Computed values

Compound & Space group & Method & Flat-lens zone efficiency at λ = 532 nm [%] \\
\hline
SrTi$_{2}$SnO$_{6}$ & #160 & Meep, on r2SCAN with the gap of HSE06 & 62 \\
zinc-blende lanthanum nitride & - & Meep, on r2SCAN with the gap of HSE06 & 80 \\
LaAcO$_{2}$Te & #156 & Meep, on r2SCAN+rVV10 with the gap of HSE06 & 60 \\
YN & F-43m & Meep, on r2SCAN with the gap of HSE06 & 63 \\